First-principles data

According to r2SCAN+rVV10, Mg$_{3}$SbN [Pm$\bar{3}$m] has a conduction-band effective mass of 0.24 m₀.
At the r2SCAN+rVV10 level, Hg$_{3}$Sr [P4/mbm] shows a spin polarization of the current (negative for minority spin) of 0.0 %, a root-mean-square band velocity at E$_{F}$ of 7.41 10⁵ m/s, a minimum directional plasma frequency of 4.69 eV, a ρλ of 14.8 10⁻¹⁶ Ω m², a ρλ along the best axis of 12.0 10⁻¹⁶ Ω m² and a ρλ along the worst axis of 16.8 10⁻¹⁶ Ω m².